Within PBE0-D3(BJ)/SMD//B3LYP-D4 with no outer waters and a literature proton hydration energy, the formation of the [WO2F(OH)2(H2O)]⁻ anion by H⁺ release from aqueous [WO2F(OH)(H2O)2] (remark: the same calculation in ωB97M-V/SMD missed its lab check; the method's mean absolute error on like measurements is 4.1 log units) is found to have a pKa (25 °C) of 3.4.
H⁺ release from aqueous [NiCl(H2O)5]⁺ to form dissolved [NiCl(OH)(H2O)4] was studied in ωB97M-V/SMD//B3LYP-D4 with 12 explicit outer waters (remark: this method missed its lab check; the method's mean absolute error on like measurements is 1.6 log units), where its pKa (25 °C) equals 8.5 and its standard reaction Gibbs energy at 25 °C equals 48.3 kJ mol⁻¹.
Within r²SCAN-D4/SMD//B3LYP-D4 with 12 explicit outer waters, the conversion of aqueous [In(C2HO4)(H2O)6]²⁺ to [In(C2O4)(H2O)4]⁺ and H⁺ accompanied by loss of 2 H2O molecules (ligand, in any protonation state: oxalate) (remark: the same calculation in ωB97M-V/SMD missed its lab check; the method's mean absolute error on like measurements is 2.6 log units) is found to have a pKa (25 °C) of -7.8.
Within ωB97M-V/SMD//B3LYP-D4 with 12 explicit outer waters plus a DLPNO-CCSD(T) correction found without them, the loss of H⁺ from [Pd(OH)2(H2O)4]²⁺ to form [Pd(OH)3(H2O)3]⁺ in aqueous solution (remark: the same calculation in ωB97M-V/SMD missed its lab check; the method's mean absolute error on like measurements is 1.9 log units; a structure keeps a stray imaginary mode) is found to have a pKa (25 °C) of -0.8.
Within DLPNO-CCSD(T)/CBS//B3LYP-D4 plus ωB97M-V/SMD solvation with no outer waters and a literature proton hydration energy, the aqueous equilibrium C5H6N⁺ ⇌ C5H5N + H⁺ (ligand, in any protonation state: pyridine) (remark: the same calculation in ωB97M-V/SMD missed its lab check; the method's mean absolute error on like measurements is 3.2 log units) is found to have a pKa (25 °C) of 4.3.
Within ωB97M-V/SMD//B3LYP-D4 with no outer waters and a literature proton hydration energy, the aqueous equilibrium [MoO2(HPO4)(OH)(H2O)2]⁻ ⇌ [MoO2(PO4)(OH)(H2O)]²⁻ + H2O + H⁺ (ligand, in any protonation state: phosphate) (remark: this method missed its lab check; the method's mean absolute error on like measurements is 4.1 log units) is found to have a pKa (25 °C) of 3.0 and a standard reaction Gibbs energy at 25 °C of 17.2 kJ mol⁻¹.
Within DLPNO-CCSD(T)/CBS//B3LYP-D4 plus ωB97M-V/SMD solvation with no outer waters and a literature proton hydration energy, H⁺ release from aqueous [Ru(OH)(H2O)5]⁺ to form dissolved [Ru(OH)2(H2O)4] (remark: the same calculation in ωB97M-V/SMD missed its lab check; the method's mean absolute error on like measurements is 4.4 log units) is found to have a pKa (25 °C) of 15.3.
Within r²SCAN-D4/SMD//B3LYP-D4 with 12 explicit outer waters, the formation of the [FeF2(OH)(H2O)3]⁻ anion by H⁺ release from aqueous [FeF2(H2O)4] (remark: the same calculation in ωB97M-V/SMD missed its lab check; the method's mean absolute error on like measurements is 2.6 log units) is found to have a pKa (25 °C) of 9.8.
Within ωB97M-V/SMD//B3LYP-D4 with no outer waters and a literature proton hydration energy, the aqueous equilibrium [Zn(NH3)3(H2O)3]²⁺ ⇌ [Zn(NH3)3(OH)]⁺ + 2 H2O + H⁺ (remark: this method missed its lab check; the method's mean absolute error on like measurements is 4.1 log units) is found to have a pKa (25 °C) of 3.9 and a standard reaction Gibbs energy at 25 °C of 22.2 kJ mol⁻¹.
Within LC-ωPBE-D3(BJ)/SMD//B3LYP-D4 with no outer waters and a literature proton hydration energy, the aqueous equilibrium [Rh(OH)2(H2O)4]⁺ ⇌ [Rh(OH)3(H2O)3] + H⁺ (remark: the same calculation in ωB97M-V/SMD missed its lab check; the method's mean absolute error on like measurements is 4.1 log units) is found to have a pKa (25 °C) of 7.6.
the formation of the [VO2F(OH)]⁻ anion by H⁺ release from aqueous [VOF(OH)2] was studied in ωB97M-V/C-PCM//B3LYP-D4 with no outer waters and a literature proton hydration energy (remark: the same calculation in ωB97M-V/SMD missed its lab check), where its pKa (25 °C) equals -1.5.
Within ωB97M-V/SMD//B3LYP-D4 with 12 explicit outer waters, the aqueous equilibrium [Al(H3SiO4)(H2O)5]²⁺ ⇌ [Al(H3SiO4)(OH)(H2O)4]⁺ + H⁺ (ligand, in any protonation state: silicate) (remark: this method missed its lab check; the method's mean absolute error on like measurements is 1.6 log units) is found to have a pKa (25 °C) of 5.1 and a standard reaction Gibbs energy at 25 °C of 29.0 kJ mol⁻¹.
Within PBE0-D3(BJ)/SMD//B3LYP-D4 with no outer waters and a literature proton hydration energy, the proton dissociation step [Al(H2O)6]^3+ <=> [Al(OH)(H2O)5]^2+ + H^+ in water (remark: the same calculation in ωB97M-V/SMD missed its lab check; the method's mean absolute error on like measurements is 4.1 log units) is found to have a pKa (25 °C) of -0.2.
Within ωB97M-V/C-PCM//B3LYP-D4 with no outer waters and a literature proton hydration energy, the ionic dissociation of CH2O2 in liquid H2O yielding CHO2⁻ + H⁺ (ligand, in any protonation state: formate) (remark: the same calculation in ωB97M-V/SMD missed its lab check) is found to have a pKa (25 °C) of 6.8.
Within ωB97M-V/C-PCM//B3LYP-D4 with no outer waters and a literature proton hydration energy, the formation of the [PdCl2(OH)(H2O)]⁻ anion by H⁺ release from aqueous [PdCl2(H2O)2] (remark: the same calculation in ωB97M-V/SMD missed its lab check) is found to have a pKa (25 °C) of 4.0.
the aqueous equilibrium [Ru(H2PO4)(H2O)5]²⁺ ⇌ [Ru(HPO4)(H2O)5]⁺ + H⁺ (ligand, in any protonation state: phosphate) was studied in ωB97M-V/C-PCM//B3LYP-D4 with no outer waters and a literature proton hydration energy (remark: the same calculation in ωB97M-V/SMD missed its lab check), where its pKa (25 °C) equals -6.2.